{"formula": "Rb2TeBr4I2", "sg": "C2/m", "xc": "r2SCAN", "mean Rb-site bond distance (CN = 5) [Å]": 3.652}